Computed values

| Formula | Symmetry | System | Functional | Calculated band-gap energy [eV] |
|---|---|---|---|---|
| GaAl2P3 | Imm2 | +1% uniaxial strain along [100] | HSE06 | 2.2 |
| Rh2AgCu3 | P4/mmm | on the lattice of Rh2AgZn3 | HSE06 | 0.0 |
| Na2LiRhCl6 | R3 | - | DD-r2SCANH | 5.6 |
| RuAu₃ | Pm-3m | lattice parameters set to RuPt₃ values | HISS+SOC | 0.0 |